SnRhZrLi (No. 216), (110) face, film thickness 9.0 Å / PBEsol / work function: 3.34 eV
germanium monophosphide, Se on the P site in a sheet, 1 out of 24 / HSE06 (remark: doubtful) / work function: 4.09 eV
AgNiZr₄ (No. 124), (101) face, film thickness 4.1 Å / PBEsol / work function: 3.66 eV
PtZr₂Si₂ (No. 127), (100) face, film thickness 9.5 Å / HISS+SOC / work function: 3.50 eV
Ga₄ZrSc (No. 44), (010) face, film thickness 6.6 Å / r2SCAN+SOC / work function: 4.35 eV
ScHf3C2S2 (P3m1), (11-20) surface, 6.7 Å film / PBEsol / work function: 3.51 eV
niobium(IV) telluride, In on the Nb site in a sheet, 1 out of 12 / HSE06 / work function: 5.26 eV
SrPtZn (P-62m), (10-10) surface, 6.3 Å film / LDA / work function: 2.79 eV
AgRhSr₄ (No. 15), (010) face, film thickness 14.4 Å / r2SCAN+D3(BJ)-ATM / work function: 2.64 eV
RhCo3Pt, (11-20) film, about 8 Å thick, with Cu for the outermost Rh / PBEsol / work function: 4.80 eV
AlPtLaSi₂ (No. 107), (100) face, film thickness 6.5 Å / HSE06 / work function: 3.93 eV
GaCu₂Ca₂ (No. 71), (100) face, film thickness 6.3 Å / PBEsol / work function: 3.02 eV
Ru2Pt2NiAl5 (P4/mmm), (110) surface, 6.4 Å film / optPBE-vdW / work function: 4.90 eV
La3Al4Ge2 (C2/m), (010) surface, 6.5 Å film / HSE06 / work function: 3.95 eV
FeMnAs (No. 216), (110) face, film thickness 9.6 Å / r2SCAN (remark: doubtful) / work function: 4.08 eV
Ag₃Au₂, (0001)-oriented film, around 12 Å thick, {111} surface in the parent cubic setting, substitutional Li on the outermost Ag sites / LDA+SOC (remark: doubtful) / work function: 3.61 eV
lithium ozonide (No. 44), (100) face, film thickness 6.8 Å / HSE06 / work function: 5.36 eV
Nb3VGa2C2 (P3m1), (11-20) surface, 6.1 Å film / r2SCAN+D3(BJ) / work function: 3.57 eV
In₅ZnRh₂ (No. 84), (001) face, film thickness 10.7 Å / r2SCAN / work function: 4.36 eV
WTa₄C₅, (100)-oriented film, around 14 Å thick, {211} surface in the parent cubic setting, substitutional Hf on the outermost Ta sites / r2SCAN / work function: 3.70 eV
Zn₂Ni₆C (No. 225), (111) face, film thickness 16.6 Å / PBEsol / work function: 5.28 eV
Rh₅V (No. 65), (010) face, film thickness 16.9 Å / HSE06 / work function: 4.64 eV
AgHf, (001)-oriented film, approximately 13 Å thick, with Ta on the outermost Hf sites / r2SCAN / work function: 4.69 eV
Y₆PSe₃S₂ (No. 12), (010) face, film thickness 17.7 Å / r2SCAN / work function: 2.47 eV